Computed values

rhombohedral Y2CBr2 in R-3m, 2D sheet, 3 layers thick by r2SCAN+D3(BJ)-ATM -> ionization energy 5.86 eV
cubic Fe3Ge in Pm-3m, Cr dopant on a Fe site, site fraction 1/24 by r2SCAN -> density of states within about 0.4 eV of the Fermi level 0.455 states/eV per atom, spin polarisation near the Fermi level -4.88 %, net spin moment of the cell 59.98 μB, largest spin moment on one atom 2.748 μB
tetragonal AgBSe2 in I-42d, (110) surface plane, t_film = 8.0 Å by PBEsol -> ionization energy 5.35 eV
monoclinic Pt5Sn in C2/m, (100) surface plane, t_film = 16.7 Å by HSE06 -> theoretical band gap 0.00 eV